MgZnO2 (Pmc21) was studied in r²SCAN, where its unit-cell edge length a equals 3.260 Å, its cell length b equals 11.25 Å and its unit cell dimension c equals 5.153 Å.
Within r²SCAN, CaPt4Au8 (C2/m) is found to have a unit-cell edge length a of 10.81 Å, a cell length b of 9.234 Å and a unit cell dimension c of 5.616 Å.
Within HSE06, MgPb3S2Se2 (R-3m) is found to have a calculated energy gap of 0.7 eV.
A (110) thin film of LaScAgGa (around 13 angstroms thick, outermost gallium swapped out for indium) was studied in PBEsol, where its electron work function equals 3.3 eV.
Within r²SCAN+D4, a neutral C-on-I antisite in Ba2CN2I2 (C2/m) (cell size N_atoms = 28) is found to have a total spin moment m_s of the cell of 3 μB and a largest local spin magnetic moment μ_spin of 2.398 μB.
Ca2YAu3 (Cmmm) was studied in HSE06, where its D(E) averaged from about 0.4 eV below to about 0.4 eV above E_F equals 0.515 states/eV per atom.
V substituting for Ti in Ti2Rh4Ni2B (I4/mmm) (1 in 8) was studied in vdW-DF-C09 (remark: doubtful: it includes the strain energy of another functional's geometry), where its energy of substitution equals 1.6 eV.
Within LDA, ordered InAs0.5Sb0.5(100) surface (P4/nmm) (film thickness 11.3 Å) is found to have an electron work function of 4.4 eV.
A Cu-for-In substitution (site 3 of 3) in In7Te10 (R32) (sublattice concentration 1/14) was studied in r²SCAN, where its energy of substitution equals 1.3 eV.
Mg2GaSbN4 (Pmc21) was studied in sX-LDA, where its direction-averaged hole mass m_h (harmonic mean) equals 1.377 mₑ.
Within SOGGA11, Pd6NiCu (P4/mmm) is found to have a D(E) averaged from about 0.4 eV below to about 0.4 eV above E_F of 1.454 states/eV per atom, a degree of spin polarisation around E_F of -23.41 % and a largest local spin magnetic moment μ_spin of 0.776 μB.
A Pd-for-Pt substitution in Pt2NiGa (P4/mmm) (sublattice concentration 1/16) was studied in LDA, where its D(E) averaged from about 0.4 eV below to about 0.4 eV above E_F equals 0.876 states/eV per atom, its total spin moment m_s of the cell equals 0.000 μB and its largest local spin magnetic moment μ_spin equals 0.000 μB.
Within r²SCAN, Ga4Al2PBi3Sb2 (P1) is found to have a ρ_calc of 5.934 g cm⁻³, a ⟨d_NN⟩ of 2.567 Å, a unit-cell edge length a of 7.485 Å, a cell length b of 7.486 Å, a unit cell dimension c of 8.319 Å and a mean Sb–neighbor distance (4 nearest neighbors) of 2.660 Å.
Within HSE06, Ba2AuO2I(11-20) surface (R-3m) (film thickness 4.3 Å) is found to have a ⟨d_NN⟩ of 2.378 Å, a height difference between the highest and lowest nuclei in the film of 2.871 Å and a shortest nearest-neighbor distance of 1.986 Å.
Within PBEsol, an Ir-for-Rh substitution in CaRhN (P4_2/mmc) (sublattice concentration 1/8) is found to have an energy of substitution of -0.1 eV.
The (11-20) surface of Pb3Sn2S2Se3 (R3m) (4.2 Å film) was studied in LDA, where its calculated minimum direct energy gap equals 1.216 eV.